First-principles data

Within DFT-PBE, InBiO2 (space group P6_3/mmc) is found to have a density of 7.476 g cm⁻³, an average nearest-neighbor distance of 2.325 Å, a cell parameter a of 3.594 Å, a c lattice constant of 14.13 Å and a ⟨d⟩ from the In site to its 2 NNs of 2.294 Å.
Within DFT-PBE, BaFBr (space group F-43m) (pressurized to 4 GPa) is found to have a lowest zone-center optical phonon frequency (negative if imaginary) of 87.95 1/cm.